Simulation summary

- HfPd₂Se₆ [C2/m], (010)-plane biaxial strain: +2%, cell clamped out of plane: r2SCAN+rVV10 strain energy per atom 4.244 meV per atom, ⟨σ_∥⟩ (tension positive) 1.407 GPa
- InGaAlSb₃ [Cm], +3% [001] uniaxial strain, lateral dimensions fixed: r2SCAN strain energy per atom 6.665 meV per atom, tension-positive uniaxial stress 2.263 GPa
- ordered GaTe₀.₅Se₀.₅ [P6₃mc], +1.6% (0001) biaxial strain: r2SCAN+D3(BJ) strain energy per atom 4.277 meV per atom, ⟨σ_∥⟩ (tension positive) 1.592 GPa
- AlAgF₆ [R3̄], uniaxial strain ∥ [0001]: -3%: PBEsol strain energy per atom 2.273 meV per atom, tension-positive uniaxial stress -1.736 GPa
- HgZn4Te5 [R3m], -1% uniaxial strain along [0001]: Stillinger-Weber (force field) strain energy per atom 0.509 meV per atom, tension-positive uniaxial stress -0.555 GPa
- Ag₂HgSnSTe₃ [Cm], +1.6% (010) biaxial strain: PET-OMat-S (machine-learned potential) strain energy per atom 3.088 meV per atom, ⟨σ_∥⟩ (tension positive) 0.943 GPa
- BaCaMnCoO5 [I4/mmm], +1% uniaxial strain along [001]: PBEsol (remark: doubtful) strain energy per atom 0.562 meV per atom, tension-positive uniaxial stress 1.619 GPa
- V2CSb [P63/mmc], +3% biaxial strain in the (0001) plane: PET-MAD-S 1.6 (machine-learned potential) strain energy per atom 22.12 meV per atom, ⟨σ_∥⟩ (tension positive) 8.531 GPa
- InGa₂TeSe₂ [P3m1], (0001)-plane biaxial strain: +2%, cell clamped out of plane: rev-vdW-DF2 strain energy per atom 5.854 meV per atom, ⟨σ_∥⟩ (tension positive) 1.663 GPa
- Sc3TaCo4 [P4/mmm], +2% biaxial strain in the (001) plane: MACE-MPA-0 (machine-learned potential) strain energy per atom 9.821 meV per atom, ⟨σ_∥⟩ (tension positive) 5.172 GPa
- CuZnHgBSe₄ [I4̄], uniaxial strain ∥ [100]: +1%: PBEsol strain energy per atom 0.381 meV per atom, tension-positive uniaxial stress 0.568 GPa
- calcium selenite [P2₁/c], -0.75% (010) biaxial strain: MACE-MPA-0 (machine-learned potential) strain energy per atom 0.502 meV per atom, ⟨σ_∥⟩ (tension positive) -0.725 GPa